Simulation summary

r²SCAN+rVV10 predicts that Al(111) on Li-ended LiAlO2(101) (γ-LiAlO2 structure) (remark: this method failed a lab check: a work of adhesion's change between two substrates) has a work of separation (WoS) of 0.820 J/m^2, a work of adhesion (lesser of the work of separation and twice the metal surface energy) of 0.815 J/m^2 and a contact angle θ of 102 degrees.
r²SCAN+rVV10 predicts that I41/amd Mo2N(001) on Imm2 Cu2GeTe3(010) has a work of interfacial separation of 1.62 J/m^2, a minimum atom–atom distance between film and substrate of 1.96 angstrom and a Φ(Mo2N) − Φ(Cu2GeTe3) of -0.885 eV.
r²SCAN+rVV10 with HSE06 band edges predicts that CuGaSe2 (110)/Ho2O2Se (0001) (remark: 4f levels left out) has a hole barrier from CuGaSe2 into Ho2O2Se of 0.378 eV and an electron barrier from Ho2O2Se into CuGaSe2 of -1.22 eV.
r²SCAN+rVV10 with HSE06 band edges predicts that a Ca (111)/PoO2 (111) stack (remark: this method failed a lab check: a barrier's change between two metals on one substrate) has a barrier height ΦBp of 2.58 eV.